K substituting for Sr in SrMg6Al2 (P4/mmm) (1 in 4) was studied in GGA-PBEsol, where its density of states within about 0.4 eV of the Fermi level equals 0.426 states/eV per atom.
Hf substituting for Nb in NbW6Mo (Cmmm) (substitution level 1/4) was studied in r²SCAN+SOC, where its density of states within about 0.4 eV of the Fermi level equals 0.378 states/eV per atom.
A neutral interstitial He atom in Ba5Ca (P4/mmm) (24 atoms/cell) was studied in HSE06, where its density of states within about 0.4 eV of the Fermi level equals 1.177 states/eV per atom.
Se substituting for F (site 5 of 6) in AuAs2F12 (P-1) (substitution level 1/24) was studied in rVV10, where its density of states within about 0.4 eV of the Fermi level equals 0.153 states/eV per atom.